{"compound": "In3Cu3Ag", "space_group": "#107", "method": "r2SCAN", "density of electronic states g(E) within roughly 0.2 eV on either side of the Fermi level [states/eV per atom]": 0.324}
{"compound": "Sn2Nb6As", "space_group": "#189", "system": "lattice parameters set to Hf6Sn2As values", "method": "HSE06", "density of electronic states g(E) within roughly 0.2 eV on either side of the Fermi level [states/eV per atom]": 0.662}
{"compound": "GdCuAl4Ge2", "space_group": "R-3m", "system": "on the lattice of GdAuAl4Ge2", "method": "HSE06", "net magnetization [μB/atom]": 0.9}
{"compound": "Al4InP2As3", "space_group": "#119", "method": "LDA", "min. optical phonon freq. at Γ (imag. as negative) [cm^-1]": 54.43}
{"compound": "VTaHf5C3", "space_group": "#156", "method": "r2SCAN", "V/N [Å3/atom]": 16}
{"compound": "UCdO4", "space_group": "R-3m", "system": "+3% biaxial strain in the (0001) plane", "method": "r2SCAN", "hole effective mass (harmonic mean over directions) [m_e]": 1.908, "strain energy per atom [meV per atom]": 13.09, "direction-averaged in-plane stress σip (positive for tension) [GPa]": 5.198}
{"compound": "SnPd2Ag3", "space_group": "#5", "system": "pressurized to 10 GPa", "method": "HSE06", "density of electronic states g(E) within roughly 0.2 eV on either side of the Fermi level [states/eV per atom]": 0.266}
{"compound": "AuNb8", "space_group": "#139", "method": "r2SCAN", "incompressibility [GPa]": 182}
{"compound": "krypton (Kr)", "space_group": "#225", "system": "pressurized to 4 GPa", "method": "MS1", "theoretical electronic band gap [eV]": 8.7, "observed": "Kr (solid) at ambient pressure: band gap 11.6 eV (between occupied and unoccupied single-particle bands)"}
{"compound": "corundum-type vanadium sesquioxide", "space_group": "#167", "method": "PBEsol+DMFT", "largest long-lived d-shell local moment in the paramagnetic state [μB]": 1.637, "highest instantaneous on-site magnetic moment of the d electrons [μB]": 2.063, "quasiparticle mass enhancement": 4.954}
{"compound": "PtNi6Cu", "space_group": "P4/mmm", "method": "r2SCAN", "density [g/cm^3]": 11.21, "nearest-neighbor distance averaged over all atoms [Å]": 2.489, "lattice parameter along the a axis [Å]": 3.582, "unit-cell parameter c [Å]": 7.051, "avg. NN distance at the Pt site (12 neighbors) [Å]": 2.545}
{"compound": "Pt7PdW2Mo2", "space_group": "#25", "system": "under biaxial strain of +1.5% in the (001) plane, other dimensions fixed", "method": "r2SCAN", "remark": "doubtful", "strain energy per atom [meV per atom]": 14.33}
{"compound": "Nb3ZrSe8", "space_group": "#166", "system": "under biaxial strain of +1.2% in the (0001) plane", "method": "rev-vdW-DF2", "V/N [Å3/atom]": 23}
{"compound": "HfTiRhCu3", "space_group": "P4mm", "method": "r2SCAN", "net magnetization [μB/atom]": 0.1}
{"compound": "ordered AlP0.5As0.5", "space_group": "#115", "method": "r2SCAN", "relative energy E_rel (reference: I-42d ordering) [meV per atom]": 3.689}
{"compound": "HfFeLaBaO6", "space_group": "#82", "method": "vdW-DF2", "remark": "not the ground state", "net magnetization [μB/atom]": 0.5}
{"compound": "beryllium selenide (BeSe)", "space_group": "#194", "system": "pressurized to 6 GPa", "method": "LDA", "V/N [Å3/atom]": 13}
{"compound": "BaTi2AlO6", "space_group": "Cm", "system": "-1% uniaxial strain along [001]", "method": "PBEsol", "net magnetization [μB/atom]": 0.1}
{"compound": "AlMn2", "space_group": "#139", "system": "under biaxial strain of +1% in the (110) plane", "method": "r2SCAN", "lattice strain perpendicular to the (110) planes [%]": -0.608}
{"compound": "MnNi3Sc2Ge4", "space_group": "#115", "system": "lattice parameters set to Y2Ni3MnGe4 values", "method": "MS-PBEl", "density of electronic states g(E) within roughly 0.2 eV on either side of the Fermi level [states/eV per atom]": 0.523, "spin polarisation of the electronic states near the Fermi level [%]": 3.07, "largest single-site spin moment (m_max) [μB]": 3.396}
{"compound": "GaMnInCl6", "space_group": "#149", "system": "FM ordering", "method": "AM05", "theoretical electronic band gap [eV]": 1.2}
{"compound": "BiGd4SbN4", "space_group": "#123", "method": "HSE06", "heat of formation [eV/atom]": -0.7}
{"compound": "Cd2Pt2Mg3", "space_group": "#166", "method": "PET-OMat-S (machine-learned potential)", "remark": "without LO-TO splitting", "ω_max(Γ) [cm^-1]": 300}
{"compound": "C4H2N2S4", "space_group": "#14", "system": "pressurized to 4.5 GPa", "method": "rVV10", "density of electronic states g(E) within roughly 0.4 eV on either side of the Fermi level [states/eV per atom]": 0.280}